With rVV10, we obtain for the point defect Si_P in TiP2O6F2 (P-3, trigonal) (substituted fraction x = 1/6) a substitution energy E_sub of 0.45 eV.
Calculations on Se substituting for C in rhombohedral graphite (C) (R-3m) (1 in 50) with PET-OMat-S (machine-learned potential) (remark: doubtful: it includes the strain energy of another functional's geometry) yield a substitution energy E_sub of 5.12 eV.
With SCAN+rVV10, we obtain for the point defect W_Mo in MoCoGa (F-43m, cubic) (substituted fraction x = 1/8) (remark: doubtful: it includes the strain energy of another functional's geometry) a substitution energy E_sub of 0.22 eV.
With DFT-PBEsol, we obtain for the point defect Hf_W in WAl5 (C2/c, monoclinic) (substituted fraction x = 1/6) a substitution energy E_sub of -0.38 eV.